- PdCo2PtSn2 intermetallic (space group P3m1): r²SCAN E_f -0.07 eV atom⁻¹
- Rb2TeO2F4 (space group I4/m): r²SCAN E_f -2.27 eV atom⁻¹
- mercury molybdenum oxide HgMoO4 (space group I41/a): vdW-DF (remark: doubtful: it includes the strain energy of another functional's geometry) E_f -1.82 eV atom⁻¹
- LiLa2AuO2Se2 (space group P-4m2): TM E_f -2.24 eV atom⁻¹
- ScPo (space group P63/mmc): HSE06 E_f -0.82 eV atom⁻¹
- NbSn2Te6 (space group C2/m): rev-vdW-DF2 (remark: doubtful: it includes the strain energy of another functional's geometry) E_f -0.17 eV atom⁻¹
- barium neodymium manganese oxide BaNdMn2O5 (space group P4/mmm): r²SCAN E_f -2.82 eV atom⁻¹
- Pb2CdZnO2S2 (space group P3m1): rVV10 E_f -1.01 eV atom⁻¹
- Ba2CuO2Cl2 (space group I4/mmm): LDA E_f -2.50 eV atom⁻¹
- MoSiC2 (space group R3m): SevenNet-0 (machine-learned potential) E_f 0.08 eV atom⁻¹
- Ti2IrPtNi2Al2 (space group P-4m2): GGA-PBEsol E_f -0.80 eV atom⁻¹
- Sr2VInAl2S8 (space group P-42m): LDA (remark: doubtful: it includes the strain energy of another functional's geometry) E_f -1.32 eV atom⁻¹
- barium lead rhodium germanide BaPbRhGe2 (space group I4mm): GGA-PBEsol E_f -0.51 eV atom⁻¹
- zirconium platinum nickel silicide Zr2PtNiSi4 (space group Pm): r²SCAN E_f -0.49 eV atom⁻¹
- C6H11NO5 (space group P1): rVV10 E_f -0.58 eV atom⁻¹
- copper molybdenum oxide Cu6MoO8 (space group Pm-3): mBEEF (remark: doubtful: it includes the strain energy of another functional's geometry) E_f -0.83 eV atom⁻¹